Formula & Symmetry & Case & Functional & Result \\
\hline
CuAgGa2Se4 & I-4 & - & PBEsol & density 5.692 g/cm³; mean distance to the nearest neighbour 2.429 Å; lattice constant a 5.723 Å; lattice constant c 11.17 Å; mean distance from Ag to its 4 nearest neighbours 2.575 Å; mean distance from Cu to its 4 nearest neighbours 2.397 Å \\
orthorhombic MgCdF$_{4}$ & Cmmm & (100) surface, film thickness 13.9 Å & HSE06@PBE & ionization energy 9.89 eV \\
NaNO2 & Imm2 & (010) surface, 10.8 Å film & r²SCAN & mean distance to the nearest neighbour 1.535 Å; distance between the film's outermost nuclei 10.19 Å; shortest distance between two atoms 1.242 Å \\
orthorhombic HfZr$_{3}$CN$_{3}$ & Pmmm & tungsten incorporated on the hafnium sublattice (WHf), on 1 of 4 sublattice sites & r²SCAN+SOC & density of states within about 0.4 eV of the Fermi level 0.268 states/eV per atom \\
monoclinic InAl$_{3}$As$_{3}$Sb & Cm & - & SevenNet-l3i5+D3(BJ) (machine-learned potential) & formation energy -0.27 eV/atom \\
rhombohedral Hg$_{2}$PBr & R3m & - & PET-OMat-S (machine-learned potential) & formation energy -0.14 eV/atom \\
orthorhombic Sc$_{3}$AlN$_{4}$ & Cmmm & sulfur incorporated on the nitrogen sublattice (SN) (next to 1 Al and 5 Sc), on 1 of 16 sublattice sites & r²SCAN & substitution energy 2.07 eV \\
w-BN & P63mc & (11-20) surface, 12.8 Å film & PBE & ionization energy 6.71 eV \\
Ta2NbN3 & P-62m & (10-10) surface, 9.0 Å film & PBEsol & work function 4.71 eV \\
monoclinic Sn$_{2}$Ge$_{2}$SeTe$_{3}$ & Cm & (010) surface, film thickness 10.8 Å & PET-OMat-S (machine-learned potential) & surface energy 0.29 J/m2 \\
hexagonal NbFe$_{6}$Ge$_{6}$ & P6/mmm & (10$\bar{1}$1) surface, film thickness 7.7 Å & PBE & surface energy 1.37 J/m2 \\
Zr3C2 & R-3c & - & PBEsol & formation energy -0.70 eV/atom \\